Simulation summary

VAl$_{2}$ (Cmmm) was studied in HSE12s, where its volume equals 14.3 Å³ per atom.
ordered Ga$_{0.25}$In$_{0.75}$As$_{0.5}$P$_{0.25}$Sb$_{0.25}$ (Cm) was studied in HSE, where its volume equals 27.8 Å³ per atom.
Within SevenNet-0 (machine-learned potential), Ir$_{2}$PdMg$_{3}$ (Cmmm) is found to have a volume of 15.5 Å³ per atom.
Mn$_{2}$CoSn (F-43m) (under uniaxial strain of -1.2% in the [111] direction) was studied in r²SCAN, where its volume equals 14.8 Å³ per atom.